Calculated properties

Sn₇Be₈CAs₁₂P₄ in No. 1
functional: r²SCANh
volume: 20.5 Å³/atom

CdBi₂O₄ in No. 2
functional: DFT-r2SCAN
theoretical band gap: 2.77 eV

In₃CuP₂S₂ in No. 115
functional: DFT-r2SCAN
formation energy from the elements: -0.49 eV per atom

(111) In₃Co surface in No. 136, NM calculation
functional: RPBE
specific surface energy: 0.55 J m-2

(110) Sc₂S surface in No. 129
functional: DFT-PBEsol
specific surface energy: 0.89 J m-2

Mo₂AlLiO₈ in No. 2
functional: DFT-HSE06
theoretical band gap: 5.01 eV

InWO4 in P-1
functional: DFT-r2SCAN
mass density: 6.91 g/cm^3
cohesive energy (E_coh): 5.68 eV per atom

anglesite (PbSO₄) in No. 62
functional: DFT-HSE06
theoretical smallest direct gap: 5.90 eV

CaPd3Si2 in C2/m
functional: DFT-r2SCAN
volume: 16.8 Å³/atom

AlHg₂AgSe₄ in No. 121
functional: DFT-r2SCAN
volume: 27.0 Å³/atom

FeGeAsO6 in P-31c
functional: DFT-HSE06
magnetization M: 0.00 μB per atom

SnHgCu₂Te₃S in No. 8
functional: r²SCAN+rVV10
mass density: 6.53 g/cm^3
energy above the lowest-energy combination of other phases: 35 meV atom⁻¹
cohesive energy (E_coh): 3.08 eV per atom
total DOS at the Fermi energy: 0.02 per eV per atom